Formula, Case, Functional, Remark, Result
SiI2* → SiI* + I* on Co/Si-terminated CoSi2(110), -, harmonic transition-state theory on rev-vdW-DF2, this method missed its lab check on barriers, "log₁₀(k_−1/s⁻¹), reverse step, per site with θ = 1 for each reacting adsorbate, T = 300 °C 5.3; log10 of the reactive sticking coefficient at 300 °C 0.0"
SiF2I2* → SiF2I* + I* on Si/Ti-terminated Ti5Si3(0001), -, harmonic transition-state theory on optB88-vdW//rev-vdW-DF2, the same calculation in rev-vdW-DF2 missed its lab check on barriers; the program warned about an electronic state; it probably has a faster way to split, "log₁₀(k_−1/s⁻¹), reverse step, per site with θ = 1 for each reacting adsorbate, T = 300 °C -4.5; log10 of the reactive sticking coefficient at 300 °C 0.0"
reaction Ir(EtCp)(chd)* + O* → Ir(cyclo[C(CH2CH2)CHCHCHCH])(chd)* + OH* on Ir(100), "chd: 1,3-cyclohexadiene", harmonic transition-state theory on rev-vdW-DF2, "this method missed its lab check on barriers; an adsorbate's ring lies on the surface, and has nearly left its metal", "log₁₀(k_−1/s⁻¹), reverse step, per site with θ = 1 for each reacting adsorbate, T = 300 °C -30.1"